Relaxed structures from a DFT study of Sn on Ga's site at the As core of the 90° Shockley partial in GaAs (F-43m)

They can include metastable forms and reference structures, such as a clean host or a free molecule. Learned potentials proposed many of the starting structures, and made any amorphous part.

The defect in the dipole's cell (As288Ga287Sn, charge -2, net moment 1 μB), relaxed in r2SCAN:
576
Lattice="19.6274 -19.6999 0.0151 21.968 19.6999 -0.0305 0 0 16.0337" pbc="T T T"
Ga 22.722 -15.991 0.01
As 22.625 -13.535 0.01
Ga 18 -12.711 0.01
Ga 24.906 -12.669 0.006
As 10.975 -10.261 0.015
As 17.968 -10.252 0.011
As 24.88 -10.229 0.009
Ga 20.288 -9.434 0.013
As 20.318 -6.98 0.019
As 27.202 -6.981 0.015
Ga 22.636 -6.153 0.02
Ga 29.507 -6.186 0.026
Ga 8.593 -6.114 0.015
Ga 15.699 -6.143 0.007
As 8.502 -3.657 0.016
As 15.823 -3.687 0.006
As 22.745 -3.702 0.03
As 29.544 -3.746 0.025
Ga 3.814 -2.863 0.007
Ga 18.185 -2.874 0.018
Ga 25.063 -2.868 0.026
As 18.515 -0.43 0.02
Ga 1.124 0.418 0.015
Ga 20.839 0.412 0.02
As 28.115 2.805 0.029
As 35.454 2.813 -0.009
As 21.129 2.863 0.019
As 14.353 3.001 0
Ga 16.637 3.747 0.012
Ga 23.463 3.694 0.03
As 30.587 6.081 0.011
As 16.709 6.18 0.009
As 23.577 6.155 0.012
Ga 32.926 6.944 -0.01
Ga 19.002 6.988 0.005
Ga 25.904 6.978 0.022
As 12.131 9.422 -0.01
As 19.023 9.434 -0.003
As 25.942 9.44 0
Ga 14.434 10.198 0.008
Ga 21.319 10.264 -0.008
Ga 28.265 10.266 0.009
As 14.414 12.627 0.024
As 21.283 12.718 -0.022
As 28.244 12.729 -0.012
Ga 23.583 13.545 -0.02
Ga 31.854 -3.034 0.123
As 3.462 -0.412 0.075
As 25.305 -0.423 0.058
Ga 7.909 0.403 0.059
Ga 30.51 3.581 0.093
Ga 13.875 0.62 0.282
As 32.37 -0.64 0.503
Ga 11.634 0.615 1.313
As 34.666 -0.61 1.706
Ga 12.174 -6.051 1.944
As 12.235 -3.569 1.856
As 10.963 2.936 1.903
As 16.987 -16.82 2.001
Ga 19.287 -15.984 2.011
As 19.172 -13.531 2.011
As 26.046 -13.499 1.994
Ga 14.464 -12.75 2.008
Ga 21.477 -12.709 2.013
As 14.462 -10.266 2.007
As 21.442 -10.256 2.014
As 28.306 -10.248 1.998
Ga 30.614 -9.489 2.009
Ga 9.811 -9.393 2.023
Ga 16.798 -9.436 2.017
Ga 23.745 -9.421 2.017
As 30.603 -7.068 2.019
As 16.834 -6.968 2.026
As 23.774 -6.973 2.021
As 9.825 -6.899 2.013
Ga 19.173 -6.156 2.026
Ga 26.082 -6.151 2.018
As 5.028 -3.666 2.02
As 19.292 -3.698 2.039
As 26.176 -3.702 2.026
Ga 35.112 -3.014 1.957
Ga 21.631 -2.864 2.036
Ga 28.491 -2.895 2.038
Ga 14.678 -2.811 1.989
As 28.711 -0.436 2.006
Ga 17.485 0.404 2.05
Ga 39.309 0.427 1.962
As 4.239 2.876 1.998
As 17.709 2.861 2.017
As 24.613 2.869 2.033
Ga 34.136 3.561 1.98
Ga 20.012 3.692 2.026
Ga 26.994 3.668 2.042
Ga 6.492 3.762 1.963
Ga 13.206 3.823 1.977
As 20.125 6.149 2.011
As 27.073 6.142 2.021
As 34.095 6.067 1.982
As 13.267 6.241 2.007
Ga 29.424 6.934 2.029
Ga 8.704 7.024 1.953
Ga 15.574 6.981 2.012
Ga 22.433 6.983 2.014
As 15.583 9.413 2.013
As 22.47 9.443 2
As 29.459 9.427 2.004
Ga 17.871 10.238 2.001
Ga 24.782 10.275 2.002
As 17.837 12.682 1.988
As 24.761 12.735 1.989
Ga 20.119 13.521 1.983
Ga 27.077 13.574 1.995
As 20.019 15.972 1.965
Ga 22.293 16.815 1.97
As 21.989 19.273 1.979
Ga 32.902 -6.321 2.064
As 32.884 -3.909 2.123
Ga 7.346 -2.787 2.062
As 15.195 -0.402 2.071
As 21.893 -0.413 2.058
Ga 4.657 0.428 2.065
Ga 24.23 0.423 2.057
As 31.695 2.756 2.087
As 7.038 -0.334 2.205
Ga 31.034 0.358 2.264
As 11.746 -0.361 3.639
Ga 35.726 0.388 3.807
Ga 11.187 -2.749 3.917
As 38.117 -0.431 3.894
Ga 9.854 3.81 3.932
As 9.845 6.24 3.949
As 20.444 -16.822 4.013
Ga 22.733 -15.989 4.021
As 15.673 -13.548 4.006
As 22.622 -13.538 4.017
Ga 17.996 -12.72 4.012
Ga 24.912 -12.709 4.013
As 10.977 -10.267 4.018
As 17.97 -10.26 4.015
As 24.871 -10.264 4.018
Ga 27.166 -9.455 4.008
Ga 13.299 -9.391 4.002
Ga 20.291 -9.438 4.018
As 20.329 -6.983 4.023
As 27.165 -7.024 4.022
As 13.318 -6.902 3.984
Ga 29.469 -6.276 4.021
Ga 15.675 -6.113 4.028
Ga 22.646 -6.148 4.025
Ga 8.67 -6.001 4.023
As 29.48 -3.865 4.033
As 36.242 -3.765 3.985
As 22.764 -3.696 4.03
As 15.766 -3.647 4.043
As 8.698 -3.493 4.029
Ga 3.789 -2.874 4.012
Ga 18.148 -2.856 4.04
Ga 25.086 -2.865 4.035
As 3.455 -0.418 4.017
As 25.362 -0.417 4.043
Ga 1.14 0.423 3.994
As 35.411 2.839 3.962
As 14.277 2.869 3.966
As 21.139 2.867 4.031
As 7.571 3.004 3.993
Ga 16.575 3.675 4.013
Ga 23.475 3.703 4.031
Ga 37.742 3.69 3.962
As 16.681 6.128 4.013
As 30.59 6.081 4.048
As 23.587 6.167 4.018
Ga 32.929 6.936 3.994
Ga 12.136 7.025 4.009
Ga 18.979 6.956 4.013
Ga 25.917 6.994 4.016
As 12.129 9.448 4.013
As 19.012 9.408 4.002
As 25.964 9.464 4.004
Ga 14.442 10.193 4.024
Ga 21.307 10.248 4.003
Ga 28.296 10.302 3.999
As 14.428 12.615 4.041
As 21.275 12.703 3.989
As 28.305 12.787 3.991
Ga 16.688 13.487 3.992
Ga 23.573 13.534 3.99
As 23.465 15.987 3.977
Ga 18.857 16.816 3.955
Ga 31.739 -3.046 4.108
As 18.474 -0.411 4.11
Ga 27.714 0.347 4.078
Ga 14.043 0.396 4.058
Ga 20.81 0.417 4.078
As 28.139 2.812 4.055
Ga 30.554 3.581 4.095
Ga 8.073 0.616 4.293
As 31.331 -0.672 4.458
Ga 10.307 0.606 5.335
As 34.866 -0.472 5.878
Ga 39.261 0.413 5.92
As 10.936 2.929 5.913
As 16.962 -16.828 5.999
Ga 19.271 -15.997 6.013
As 19.163 -13.54 6.019
As 26.045 -13.496 6.031
Ga 14.501 -12.71 6.01
Ga 21.471 -12.717 6.022
As 21.436 -10.261 6.025
As 14.481 -10.24 6.002
As 28.311 -10.248 6.011
Ga 30.613 -9.464 6.033
Ga 9.812 -9.394 6.019
Ga 16.814 -9.426 6.017
Ga 23.739 -9.428 6.02
As 16.851 -6.967 6.016
As 23.766 -6.98 6.03
As 30.605 -7.04 6.038
As 9.824 -6.902 6.024
Ga 19.187 -6.154 6.026
Ga 26.074 -6.167 6.03
Ga 12.171 -6.054 6.008
As 5.003 -3.697 6.008
As 19.312 -3.7 6.027
As 26.161 -3.725 6.043
As 12.222 -3.567 6.01
Ga 21.652 -2.867 6.036
Ga 28.456 -2.903 6.019
Ga 35.09 -2.938 5.974
Ga 7.307 -2.808 6.012
As 28.952 -0.526 5.977
As 21.961 -0.419 6.049
As 4.235 2.882 6.014
As 17.684 2.859 6.028
As 24.614 2.874 6.036
Ga 13.227 3.719 5.98
Ga 20.003 3.683 6.027
Ga 26.979 3.688 6.028
Ga 34.213 3.664 6.002
Ga 6.498 3.765 6.023
As 20.118 6.144 6.02
As 34.15 6.137 5.992
As 13.253 6.167 5.999
As 27.069 6.157 6.021
Ga 8.709 7.016 5.97
Ga 15.556 6.95 6.015
Ga 22.429 6.976 6.018
Ga 29.412 6.969 6.019
As 15.58 9.386 6.021
As 22.466 9.434 6.008
As 29.452 9.449 6.008
Ga 17.869 10.221 6.003
Ga 24.779 10.262 6.005
As 17.842 12.666 5.987
As 24.751 12.72 5.994
Ga 20.117 13.528 5.988
Ga 27.065 13.55 5.988
As 20.017 15.985 5.965
Ga 22.294 16.827 5.977
As 21.991 19.287 5.962
Ga 32.907 -6.289 6.052
As 32.881 -3.867 6.078
Ga 14.631 -2.783 6.069
As 6.755 -0.399 6.096
Ga 4.478 0.419 6.054
Ga 17.296 0.415 6.103
Ga 24.289 0.42 6.05
As 31.896 2.779 6.079
As 14.906 -0.332 6.215
Ga 32.578 0.368 6.224
As 10.198 -0.385 7.642
Ga 10.812 -2.773 7.916
Ga 35.94 0.363 7.885
Ga 9.869 3.78 7.933
As 20.432 -16.824 8.021
Ga 22.721 -15.991 8.026
As 15.682 -13.534 8.017
As 22.625 -13.534 8.027
Ga 18.002 -12.71 8.025
Ga 24.906 -12.669 8.023
As 10.978 -10.255 8.026
As 17.97 -10.25 8.027
As 24.88 -10.228 8.026
Ga 13.312 -9.418 8.009
Ga 20.291 -9.432 8.03
Ga 27.184 -9.42 8.015
As 20.324 -6.976 8.035
As 27.205 -6.979 8.032
As 13.351 -6.944 7.991
Ga 29.511 -6.185 8.044
Ga 8.593 -6.114 8.029
Ga 15.702 -6.141 8.023
Ga 22.644 -6.148 8.037
As 36.247 -3.795 7.96
As 8.502 -3.657 8.033
As 15.826 -3.685 8.023
As 22.762 -3.695 8.046
As 29.553 -3.741 8.041
Ga 3.814 -2.863 8.024
Ga 18.189 -2.872 8.036
Ga 25.086 -2.864 8.047
As 18.522 -0.428 8.04
As 25.404 -0.42 8.039
As 38.248 -0.439 7.961
Ga 1.12 0.418 8.032
Ga 20.85 0.412 8.041
Ga 27.787 0.353 7.98
As 28.15 2.822 8.013
As 35.455 2.813 7.98
As 7.627 2.884 8.003
As 21.132 2.864 8.034
As 14.352 3.001 8.018
Ga 30.548 3.599 8.013
Ga 16.635 3.749 8.03
Ga 23.466 3.696 8.033
Ga 37.757 3.704 7.985
As 30.595 6.094 8.009
As 9.838 6.213 7.97
As 16.707 6.182 8.027
As 23.577 6.156 8.026
Ga 12.135 6.993 8
Ga 19 6.99 8.022
Ga 25.906 6.976 8.022
Ga 32.933 6.952 7.991
As 12.13 9.423 8.011
As 19.022 9.436 8.014
As 25.942 9.439 8.015
Ga 14.437 10.189 8.021
Ga 21.318 10.265 8.009
Ga 28.266 10.267 8.01
As 14.418 12.615 8.034
As 21.282 12.719 7.996
As 28.244 12.73 8.002
Ga 16.691 13.465 7.984
Ga 23.582 13.547 7.997
As 23.48 16.001 7.984
Ga 18.862 16.796 7.972
Ga 31.872 -3.043 8.13
As 3.46 -0.412 8.092
Ga 7.909 0.403 8.077
Ga 13.872 0.622 8.301
As 32.426 -0.65 8.477
Ga 11.633 0.616 9.331
As 34.685 -0.621 9.726
As 12.236 -3.567 9.872
As 10.962 2.937 9.921
As 16.984 -16.821 10.014
Ga 19.285 -15.985 10.027
As 19.172 -13.531 10.027
As 26.046 -13.498 10.011
Ga 14.481 -12.74 10.023
Ga 21.478 -12.708 10.03
As 14.469 -10.258 10.022
As 21.445 -10.254 10.031
As 28.305 -10.246 10.016
Ga 30.611 -9.482 10.029
Ga 9.816 -9.388 10.033
Ga 16.804 -9.431 10.033
Ga 23.748 -9.418 10.034
As 30.6 -7.059 10.043
As 16.84 -6.964 10.043
As 23.78 -6.969 10.038
As 9.826 -6.896 10.028
Ga 19.179 -6.152 10.042
Ga 26.089 -6.145 10.038
Ga 12.176 -6.049 9.959
As 5.027 -3.667 10.037
As 26.195 -3.695 10.049
Ga 35.121 -3.027 9.97
Ga 14.679 -2.81 10.005
Ga 39.298 0.424 9.978
As 31.776 2.72 9.978
As 4.238 2.876 10.016
As 17.71 2.863 10.033
As 24.613 2.865 10.038
Ga 34.204 3.586 9.984
Ga 20.014 3.694 10.039
Ga 26.98 3.67 10.007
Ga 6.491 3.762 9.98
Ga 13.206 3.824 9.995
As 27.073 6.142 10.029
As 34.111 6.083 9.988
As 13.267 6.242 10.025
As 20.125 6.15 10.027
Ga 8.703 7.026 9.97
Ga 15.573 6.983 10.03
Ga 22.433 6.984 10.028
Ga 29.411 6.957 9.997
As 15.582 9.415 10.033
As 22.47 9.444 10.017
As 29.458 9.442 10.014
Ga 17.869 10.24 10.017
Ga 24.782 10.274 10.016
As 17.835 12.684 10.003
As 24.76 12.735 10.006
Ga 20.117 13.522 10
Ga 27.077 13.572 10.01
As 20.015 15.974 9.981
Ga 22.29 16.816 9.986
As 21.982 19.274 9.995
Ga 32.906 -6.336 10.071
As 32.901 -3.932 10.122
As 19.302 -3.694 10.054
Ga 21.644 -2.862 10.051
Ga 28.518 -2.893 10.069
Ga 7.346 -2.788 10.079
As 15.195 -0.4 10.086
As 21.939 -0.412 10.062
As 28.79 -0.436 10.051
Ga 4.654 0.428 10.082
Ga 17.485 0.406 10.065
Ga 24.299 0.408 10.053
As 7.037 -0.334 10.222
Ga 31.151 0.313 10.269
As 11.746 -0.361 11.656
Ga 35.72 0.377 11.835
Ga 11.187 -2.749 11.933
As 38.114 -0.432 11.917
Ga 9.853 3.812 11.949
As 20.442 -16.821 12.03
Ga 22.732 -15.988 12.037
As 15.677 -13.549 12.024
As 22.622 -13.537 12.034
Ga 17.999 -12.719 12.03
Ga 24.913 -12.706 12.031
As 17.972 -10.26 12.032
As 24.874 -10.26 12.035
As 10.984 -10.249 12.035
Ga 13.31 -9.382 12.019
Ga 20.293 -9.438 12.035
Ga 27.169 -9.445 12.027
As 20.331 -6.982 12.04
As 27.173 -7.012 12.043
As 13.322 -6.895 12.001
Ga 29.471 -6.239 12.045
Ga 15.679 -6.109 12.044
Ga 22.648 -6.148 12.043
Ga 8.671 -6.001 12.04
As 36.243 -3.77 12.006
As 22.769 -3.697 12.048
As 8.698 -3.493 12.046
Ga 3.788 -2.875 12.029
As 3.452 -0.419 12.033
Ga 1.136 0.423 12.01
As 35.421 2.834 11.984
As 14.278 2.87 11.982
As 21.142 2.866 12.042
As 7.571 3.004 12.01
Ga 16.576 3.677 12.03
Ga 23.478 3.701 12.044
Ga 37.752 3.688 11.982
As 16.681 6.131 12.031
As 9.844 6.241 11.966
As 23.588 6.165 12.031
Ga 12.136 7.027 12.026
Ga 18.979 6.958 12.029
Ga 25.915 6.993 12.029
Ga 32.982 6.962 12.01
As 19.011 9.41 12.018
As 12.129 9.451 12.03
As 25.963 9.462 12.018
Ga 14.441 10.197 12.044
Ga 21.307 10.249 12.02
Ga 28.293 10.302 12.017
As 21.273 12.704 12.006
As 28.305 12.787 12.008
Ga 16.686 13.484 12.01
Ga 23.571 13.533 12.006
As 23.462 15.987 11.993
Ga 18.856 16.814 11.974
As 29.513 -3.826 12.074
As 15.769 -3.644 12.058
Ga 31.794 -3.02 12.096
Ga 18.152 -2.854 12.052
Ga 25.093 -2.871 12.06
As 18.486 -0.41 12.116
As 25.389 -0.427 12.067
Ga 14.043 0.396 12.074
Ga 20.827 0.414 12.077
As 28.009 2.773 12.077
Sn 30.559 3.558 12.127
As 30.597 6.206 12.062
As 14.423 12.619 12.061
Ga 27.77 0.267 12.168
Ga 8.073 0.616 12.309
As 31.396 -0.679 12.411
Ga 10.308 0.606 13.351
As 34.891 -0.485 13.921
Ga 39.26 0.411 13.942
As 10.937 2.929 13.929
As 16.961 -16.829 14.023
Ga 19.27 -15.997 14.032
As 19.163 -13.54 14.038
As 26.045 -13.495 14.048
Ga 14.509 -12.709 14.029
Ga 21.471 -12.716 14.04
As 21.437 -10.26 14.042
As 14.482 -10.239 14.02
As 28.311 -10.246 14.028
Ga 30.612 -9.459 14.048
Ga 9.815 -9.392 14.045
Ga 16.815 -9.426 14.035
Ga 23.74 -9.424 14.037
As 16.851 -6.967 14.033
As 23.769 -6.976 14.049
As 9.825 -6.901 14.042
Ga 19.186 -6.155 14.041
Ga 26.077 -6.154 14.049
Ga 12.172 -6.053 14.026
As 5.003 -3.698 14.025
As 19.309 -3.702 14.042
As 12.222 -3.566 14.026
Ga 21.648 -2.87 14.05
Ga 35.097 -2.947 14.001
Ga 7.307 -2.809 14.029
As 4.235 2.882 14.03
As 17.687 2.858 14.042
Ga 13.228 3.719 13.996
Ga 20.006 3.681 14.042
Ga 34.262 3.67 14.032
Ga 6.497 3.765 14.039
As 20.119 6.142 14.035
As 34.154 6.138 14.019
As 13.254 6.167 14.014
As 27.06 6.163 14.043
Ga 8.709 7.018 13.987
Ga 15.556 6.954 14.034
Ga 22.431 6.974 14.036
As 15.579 9.391 14.041
As 22.467 9.433 14.024
As 29.45 9.46 14.032
Ga 17.869 10.222 14.021
Ga 24.779 10.26 14.023
As 17.84 12.666 14.006
As 24.751 12.718 14.01
Ga 20.116 13.528 14.006
Ga 27.065 13.548 14.007
As 20.016 15.985 13.985
Ga 22.293 16.827 13.995
As 21.991 19.287 13.981
As 30.604 -7.034 14.054
Ga 32.904 -6.274 14.074
As 32.879 -3.853 14.101
As 26.178 -3.713 14.068
Ga 14.633 -2.783 14.084
Ga 28.466 -2.834 14.054
As 28.976 -0.465 14.138
As 6.755 -0.399 14.112
As 21.951 -0.422 14.059
Ga 4.477 0.419 14.069
Ga 17.302 0.415 14.112
Ga 24.276 0.411 14.061
As 24.598 2.869 14.058
Ga 26.95 3.7 14.102
Ga 29.394 6.986 14.084
As 14.91 -0.332 14.229
Ga 32.59 0.299 14.231
As 31.959 2.739 14.236
As 10.198 -0.385 15.658
Ga 10.812 -2.773 15.933
Ga 35.951 0.369 15.915
Ga 9.87 3.78 15.949
As 20.433 -16.824 16.039
As 15.68 -13.535 16.039
Ga 13.309 -9.421 16.029
Ga 27.183 -9.421 16.032
As 13.349 -6.947 16.008
As 36.247 -3.799 15.989
As 38.253 -0.441 15.987
Ga 27.651 0.331 15.983
As 7.628 2.884 16.019
Ga 37.757 3.704 16.012
As 9.839 6.213 15.985
Ga 12.136 6.992 16.015
Ga 16.691 13.464 16.006
As 23.481 16 16
Ga 18.862 16.794 15.995
